Within the RPA on formation and cohesion (on r²SCAN's orbitals), InRhF₆ [R3̄] (remark: from fcc In) is found to have a formation energy E_f at the RPA level of -2.14 eV atom⁻¹. Sc₂TiIr₅B₂ [P4/mbm] was studied in the RPA on formation and cohesion (on r²SCAN's orbitals) (remark: from hcp Ti), where its formation energy E_f at the RPA level equals -0.92 eV atom⁻¹. YScB2O6 [P-1] was studied in the RPA on formation and cohesion (on r²SCAN's orbitals), where its formation energy E_f at the RPA level equals -3.34 eV atom⁻¹ and its cohesive energy in the random-phase approximation equals 6.75 eV atom⁻¹. ScNi₄P₂ [P4₂/mnm] was studied in the RPA on formation and cohesion (on r²SCAN's orbitals), where its formation energy E_f at the RPA level equals -0.77 eV atom⁻¹ and its cohesive energy in the random-phase approximation equals 4.72 eV atom⁻¹. Within the RPA on formation and cohesion (on r²SCAN's orbitals), AlTe [R3m] is found to have a formation energy E_f at the RPA level of -0.56 eV atom⁻¹ and a cohesive energy in the random-phase approximation of 3.28 eV atom⁻¹. Within the RPA on formation and cohesion (on r²SCAN's orbitals), B₆O [R3̄m] is found to have a formation energy E_f at the RPA level of -0.75 eV atom⁻¹ and a cohesive energy in the random-phase approximation of 5.90 eV atom⁻¹. ScRh₃Al [C2/m] was studied in the RPA on formation and cohesion (on r²SCAN's orbitals), where its formation energy E_f at the RPA level equals -0.87 eV atom⁻¹ and its cohesive energy in the random-phase approximation equals 5.69 eV atom⁻¹. Within the RPA on formation and cohesion (on r²SCAN's orbitals), SrRu₂As₂ [I4/mmm] (remark: from grey As) is found to have a formation energy E_f at the RPA level of -0.68 eV atom⁻¹. Experiment gives MgMoO4 (C2/m) a formation enthalpy of -329.9 kcal/mol (298 K). MgMoO₄ [F4̄3m] was studied in the RPA on formation and cohesion (on r²SCAN's orbitals), where its formation energy E_f at the RPA level equals -2.28 eV atom⁻¹ and its cohesive energy in the random-phase approximation equals 5.21 eV atom⁻¹. BaAgSb [P63/mmc] was studied in the RPA on formation and cohesion (on r²SCAN's orbitals), where its formation energy E_f at the RPA level equals -0.91 eV atom⁻¹ and its cohesive energy in the random-phase approximation equals 3.33 eV atom⁻¹. Within the RPA on formation and cohesion (on r²SCAN's orbitals), CaSc2O3 [P-3m1] is found to have a formation energy E_f at the RPA level of -3.07 eV atom⁻¹ and a cohesive energy in the random-phase approximation of 5.87 eV atom⁻¹. Within the RPA on formation and cohesion (on r²SCAN's orbitals), IrIn₂ [Fm3̄m] is found to have a formation energy E_f at the RPA level of -0.22 eV atom⁻¹ and a cohesive energy in the random-phase approximation of 4.28 eV atom⁻¹. LaPtC₂ [Amm2] was studied in the RPA on formation and cohesion (on r²SCAN's orbitals), where its formation energy E_f at the RPA level equals -0.28 eV atom⁻¹. Measurements on BaO (Fm-3m) find a formation enthalpy of -133 kcal/mol, or -2.88 eV/atom (298 K) and a cohesive energy of 5.0837 eV per atom (0 K). NiAs-type BaO [P6₃/mmc] was studied in the RPA on formation and cohesion (on r²SCAN's orbitals), where its formation energy E_f at the RPA level equals -2.78 eV atom⁻¹ and its cohesive energy in the random-phase approximation equals 4.91 eV atom⁻¹. Within the RPA on formation and cohesion (on r²SCAN's orbitals), SrPtF₆ [R3̄m] is found to have a formation energy E_f at the RPA level of -2.46 eV atom⁻¹ and a cohesive energy in the random-phase approximation of 3.90 eV atom⁻¹. Experimentally, BeB2 (phase not stated) has a formation enthalpy of -15.5 kcal/mol (298 K). Within the RPA on formation and cohesion (on r²SCAN's orbitals), BeB₂ [F4̄3m] is found to have a formation energy E_f at the RPA level of -0.01 eV atom⁻¹ and a cohesive energy in the random-phase approximation of 4.81 eV atom⁻¹. Within the RPA on formation and cohesion (on r²SCAN's orbitals), LiAsF₆ [R3̄] (remark: from grey As) is found to have a formation energy E_f at the RPA level of -2.56 eV atom⁻¹. La₃Sc₂AlO₉ [C2/c] was studied in the RPA on formation and cohesion (on r²SCAN's orbitals), where its formation energy E_f at the RPA level equals -3.72 eV atom⁻¹. LiAl(CN₂)₂ [Pbcn] was studied in the RPA on formation and cohesion (on r²SCAN's orbitals), where its formation energy E_f at the RPA level equals -0.57 eV atom⁻¹ and its cohesive energy in the random-phase approximation equals 5.32 eV atom⁻¹. Within the RPA on formation and cohesion (on r²SCAN's orbitals), Sc₃S₄ [Cmmm] is found to have a formation energy E_f at the RPA level of -2.16 eV atom⁻¹ and a cohesive energy in the random-phase approximation of 5.41 eV atom⁻¹. Within the RPA on formation and cohesion (on r²SCAN's orbitals), AlB₃C₃ [R3̄c] is found to have a formation energy E_f at the RPA level of -0.06 eV atom⁻¹ and a cohesive energy in the random-phase approximation of 5.96 eV atom⁻¹. Within the RPA on formation and cohesion (on r²SCAN's orbitals), BiRhO₃ [Pnma] is found to have a formation energy E_f at the RPA level of -1.06 eV atom⁻¹ and a cohesive energy in the random-phase approximation of 4.17 eV atom⁻¹. B2 VRu was studied in the RPA on formation and cohesion (on r²SCAN's orbitals), where its formation energy E_f at the RPA level equals -0.27 eV atom⁻¹.